Calculated properties

orthorhombic InSe in Pnnm, temperature: 300 by r2SCAN+rVV10 -> lattice thermal conductivity in its best direction at 300 K by the Boltzmann equation in r2SCAN 4.65 W/(m K), mean lattice thermal conductivity with one isotope of each element at 300 K by the Boltzmann equation in r2SCAN 3.78 W/(m K), share of the heat-carrying phonons' scattering that is by four-phonon collisions at 300 K by the Boltzmann equation in r2SCAN 9.5 %, free path beyond which half of the heat is carried at 300 K by the Boltzmann equation in r2SCAN 43.5 nm, lattice thermal conductivity along a at 300 K by the Boltzmann equation in r2SCAN 2.37 W/(m K), lattice thermal conductivity along b at 300 K by the Boltzmann equation in r2SCAN 4.19 W/(m K) [measured: InSe (γ, R3m): thermal conductivity = 10.42 W/(m K) (in the basal plane)]
rhombohedral SnSr3S4 in R3m, wavelength: 580, thickness: 500, diameter: 5, bias: 0, gap: HSE06, bands: semilocal by HSE06, with r2SCAN's spin-orbit correction -> calculated band gap in the photodiode 1.40 eV
CaNiCuP2 in P4/nmm by linear response in r2SCAN -> electron-phonon coupling λ in r2SCAN 0.29
orthorhombic CeCaBaO4 in Pmc2_1 by r²SCAN -> net magnetic moment 0.00 μB per atom
LiNbO2 in R3m by r2SCAN, static, by perturbation theory -> powder-averaged static d 45.91 pm/V, largest static d for like polarisations 66.51 pm/V
tetragonal V4TiC in I4/mmm by r²SCAN -> density 5.68 g/cm³, cohesive energy 5.47 eV/atom, states at Fermi level 0.884 per eV per atom
hexagonal Mn2Pa in P6_3/mmc by r2SCAN, from the optical spectrum -> plasma energy of the free electrons 2.86 eV
hexagonal AlIn2CuO5 in P-6m2 by r²SCAN -> calculated band gap 0.92 eV
hexagonal AlScO3 in P6_3cm by HSE -> formation energy -3.43 eV per atom
trigonal Nb3TeBr4Cl3 in P3m1 by r2SCAN+rVV10 -> net magnetic moment 0.00 μB per atom
hexagonal Mg3B6C in P6/m by r²SCAN -> volume 9.5 Å³ per atom
CsRbHfWB2O9 in P21 by r²SCAN -> bulk modulus 26 GPa
tetragonal Sn8Ge3Si in P-4 by r²SCAN -> net magnetic moment 0.00 μB per atom
Cd4InGaAs2S4 in Cm, (100) surface by r2SCAN+rVV10 -> surface energy 0.56 J/m²
orthorhombic InScCdO4 in Pnma by r²SCAN -> calculated Kane energy of the transition across the least direct gap 0.00 eV
La7Pt3 in P63mc by r²SCAN -> mean ε2 of the transitions between bands from 800 to 2500 nm 53.2, mean absorption of a small sphere in water from 700 to 1350 nm 4.4 μm² per μm³, mean absorption of a small sphere in water from 400 to 700 nm 27.6 μm² per μm³
Fe3Ni in P4/mmm, (102) surface by r²SCAN -> surface energy 2.42 J/m²
cubic Co2LiSi in Fm-3m by r²SCAN -> bulk modulus 193 GPa
trigonal Dy2Ge6Se9 in P-31m by r2SCAN+rVV10 -> volume 24.1 Å³ per atom
tetragonal TiMg30CaO32 in P4/mmm by r2SCAN+U, at 0 K, by one route -> spontaneous polarisation 0 μC/cm²
rhombohedral GaZnSbTe in R3m by r2SCAN+rVV10 -> bulk modulus 54 GPa
monoclinic V3B8 in C2/m, (100) slab by GGA-PBEsol -> surface energy 3.11 J/m²
hexagonal MgAgLuTe3 in P6_3mc by r²SCAN -> calculated band gap 1.65 eV
rhombohedral CdYLa6 in R32, spin-orbit: if heavy by r²SCAN -> logarithmic mean energy of the phonons that couple in r2SCAN, with any correction for spin-orbit coupling 6.4 meV, London penetration depth without defects in r2SCAN, with any correction for spin-orbit coupling 130 nm, coherence length without defects 11 nm, spread of the superconducting gap over the Fermi surface in r2SCAN, with any correction for spin-orbit coupling 18 %, product of λ and the phonons' mean square energy in r2SCAN, with any correction for spin-orbit coupling 88 meV²
gallium beta-alumina (Al11GaO17) by r²SCAN -> formation energy -3.13 eV per atom
orthorhombic Ag2Ti2VO10P in Pna2_1, (100) slab by r2SCAN+rVV10 -> surface energy 0.97 J/m²
MgBeMo3O8 in P3m1 by HSE -> formation energy -2.23 eV per atom
jacutingaite-type Pd2HgSe3 by r²SCAN -> formation energy -0.37 eV per atom
rhombohedral NbInO3 in R3m by r2SCANh -> net magnetic moment 0.00 μB per atom
monoclinic Zr3OS5 in Cm by r2SCAN+rVV10 -> density 3.81 g/cm³, energy above competing phases 91 meV/atom, cohesive energy 6.07 eV/atom
tetragonal Os5Zr4Sc in P4/m by r²SCAN -> volume 17.3 Å³ per atom
rhombohedral Al6LiSi in R-3m, (20-25) slab by r2SCAN+rVV10 -> work function 4.05 eV